When a surface W atom (bonded to O and 10 W, and to O and Mo of the adsorbate; 1.2 Å below the adsorbate-free surface's top heavy atom) beside reacted MoO2Cl2 (split into ClMoO2 (on W) and Cl (on W)) on W(110), with half a layer of O in threefold hollows (2×1) (coverage 0.88 per nm²) is calculated with r²SCAN+rVV10 (remark: other products may be lower), the bond length W-O is 2.14 Å, the shortest bond length W-W is 2.63 Å, the longest bond length W-W is 3.14 Å, the bond length W-O (to the adsorbate) is 2.07 Å and the bond length W-Mo (to the adsorbate) is 2.55 Å.